DFT results

β-Ag2Te [P21/c] / r2SCAN / shortest Ag–X distance (X any atom) 2.847 angstrom
Li2AgF3 [C2/m] / PBE / shortest Ag–X distance (X any atom) 2.445 angstrom